MgGa4O7 in C2/c, N on O's site, site 8f at 0.2 0.44 0.06, in the growth that favours it most | r2SCAN with HSE06 band edges (remark: further charges may be stable) | formation energy in the 0 charge state with the Fermi level at the valence band maximum 2.32 eV | formation energy in the -1 charge state with the Fermi level at the valence band maximum 4.55 eV